Calculated properties

- V2MoWO10 [P-4]: DFT (PBEsol) enthalpy of mixing ΔH_mix from the P4/n end members VMoO5 and VWO5 0.496 meV per atom